DFT-LDA predicts that anatase TiO$_2$ with 4 Ta_Ti + 1 Ti vacancy per 16 f.u. (lowest-energy configuration found, relaxed to zero stress, space group C2, parent anatase axes with a ≤ b, single domain at 0 K and constant strain) (remark: the same calculation in r2SCAN+rVV10 missed its lab check; functionals disagree over twofold along one direction; functionals disagree on whether it's polar; the cell is polar, so this may be a frozen ferroelectric's response) has a mean static permittivity of 55.6, a static permittivity along a of 71.7, a static permittivity along b of 71.7 and a static permittivity along c of 23.6.
r2SCAN meta-GGA gives N_O in amorphous In-Ga-Zn-O (In:Ga:Zn = 3:2:1) (oxygen position formerly bound to gallium (2.00 Å) and indium (2.15, 2.17, 2.23 Å), electron chemical potential at the CBM, atomic references ½N$_2$ and ½O$_2$) (remark: a learned potential made the glass; not checked against measurements, and a related check on crystals missed; one site in one model) a formation energy (charge +1) of 5.74 eV and a formation energy (charge -1) of 4.43 eV.
HSE06 hybrid DFT predicts that the •Si≡N3 defect near the interface of Si$_3$N$_4$ on polar-face Al$_{0.25}$Ga$_{0.75}$N (5.1 Å into the amorphous Si3N4 from interface 2, the N face, (000-1), of Al0.25Ga0.75N against Si3N4, total charge 0, reaction: Si-H + H′2 → Si-H′ + HH′) (remark: one path at one site in one model; the products have a lower arrangement; not checked against measurements) has a reverse barrier of 0.64 eV and a reaction energy (final less initial state) of 1.66 eV.
HSE06 ΔSCF on r²SCAN+rVV10 geometries predicts that a surface Zn atom (bonded to 3 O, and to P of the adsorbate; 1.6 Å below the adsorbate-free surface's top heavy atom) beside intact adsorbed PH3 on bare amorphous InGaZnO4 (coverage 0.86 per nm²) (remark: its lab check passed, but had no case like this; one small patch, and a learned potential made the glass) has a core-level Zn 2p3/2 binding-energy shift (relative to the substrate's own line) of 0.54 eV.